Calculated properties

1. 4H-SiC(0001)/Al2O3 interface structure, Al atom (bonded to 1 O at 1.79 Å, 1 C at 1.99 Å and 2 Al at 2.57 to 2.59 Å; 1.2 Å from the defect's centre; 1.2 Å into the amorphous Al2O3 from the interface at the C face (000-1) of 4H-SiC) at an O vacancy (charge -1; spin moment 1 μB; 1.8 Å into the amorphous Al2O3 from the interface at the C face (000-1) of 4H-SiC) in a stack: PBEsol ΔSCF on HSE06 geometries (remark: atoms' shifts narrowly missed their lab check; one small model of the interface; the frozen core made Al's shifts 12% off in test molecules) initial-state part of the Al 2p shift (relative to the mean line inside the amorphous Al2O3 without the defect) -1.38 eV, final-state (screening) part of the Al 2p shift (relative to the mean line inside the amorphous Al2O3 without the defect) -1.07 eV